DFT results

| compound | case | method | remark | outward translational energy of desorbed HfO(OH)2 (estimated, 13.32 eV recoil) [eV] | outward translational energy of desorbed HfO(OH)2 (estimated, 14.22 eV recoil) [eV] | outward translational energy of desorbed HfO(OH)2 (estimated, 20.91 eV recoil) [eV] | outward translational energy of desorbed HfO2(OH) (estimated, 34.85 eV recoil) [eV] |
|---|---|---|---|---|---|---|---|
| hydroxylated monoclinic HfO2(001), with 7.6 bridging OH per nm² | recoil ejection of Hf from the surface, kick along the outward normal to the Hf atom, which has 6 Hf-O bonds to the surface and lies 1.70 Å below the highest atom, 1.06 nm² cell at 0 K | r²SCAN molecular dynamics | not checked against measurements | 0.89 | 1.56 | 7.36 | 14.98 |